First-principles data

## α-cristobalite SiO₂(101) with 4.9 Q³ silanols/nm², C atom (in C3H10N, which has no bond to the surface; bonded to 2 H, N and C) of reacted HNEtMe (turned into C3H10N (with H from the slab, with no bond to the surface)), adsorption density 0.61 nm⁻²
PBEsol ΔSCF on r²SCAN+rVV10 geometries results
remark: not checked against measurements; other products may be lower
core-level C 1s binding-energy shift (relative to C bonded to 2 H, N and C in gaseous HNEtMe): 0.71 eV

## clean Mo(110) surface, C atom (bonded to H and 2 C, and to Mo of the surface) of intact adsorbed CoCp2, adsorption density 0.89 nm⁻²
RPBE ΔSCF on r²SCAN+rVV10 geometries results
remark: not checked against measurements; partly dissociated, with a bond stretched by over 18%
ΔBE(C 1s) vs. C bonded to 4 H in gas-phase CH₄, after adding the work function Φ of the adsorbate-free surface: -2.63 eV

## bare Si(100), with buckled dimers (p(2×2)), C atom (bonded to 3 H and Si; one of 3 alike) of intact adsorbed SiMe3(OMe), coverage 0.85 per nm²
r²SCAN ΔSCF on r²SCAN+rVV10 geometries results
remark: not checked against measurements; at best metastable, as a reacted form is lower
core-level C 1s binding-energy shift (relative to C bonded to 3 H and Si in gaseous SiMe3(OMe)): -0.18 eV
initial-state part of the C 1s shift (relative to C bonded to 3 H and Si in gaseous SiMe3(OMe)): 1.43 eV
final-state (screening) part of the C 1s shift (relative to C bonded to 3 H and Si in gaseous SiMe3(OMe)): -1.61 eV

## Ru(0001) with a quarter monolayer of atomic oxygen adsorbed at hcp hollows in a (2×2) arrangement, C atom (bonded to O and Co, and to 3 Ru of the surface; one of 2 alike) of intact adsorbed CoCp(CO)2, adsorption density 0.99 nm⁻²
RPBE ΔSCF on r²SCAN+rVV10 geometries results
remark: not checked against measurements
XPS chemical shift of C 1s from C bonded to O and Co in gas-phase cyclopentadienylcobalt dicarbonyl, with the work function of the surface before adsorption added: -2.13 eV

## clean α-Al₂O₃(0001) surface, C atom (bonded to H, C and S; C-C 1.39 Å, C-S 1.70 Å) of intact adsorbed thiophene, adsorption density 0.73 nm⁻²
HSE06 ΔSCF on r²SCAN+rVV10 geometries results
remark: not checked against measurements
core-level C 1s binding-energy shift (relative to C bonded to H, C and S in gaseous thiophene): 0.31 eV